Simulation summary

hexagonal Sn3Ge3N8 in P-6, C-on-N substitution (next to 3 Sn), 1 in every 16 substituted by DFT (PBE) → calculated width of the largest electronic gap close to E_F 0.251 eV, calculated HOMO-LUMO energy gap ΔE_HL 0.251 eV
hexagonal caesium nickel fluoride, neutral Cs-site vacancy, 30 atoms/cell by revPBE → calculated width of the largest electronic gap close to E_F 1.612 eV, calculated HOMO-LUMO energy gap ΔE_HL 0.000 eV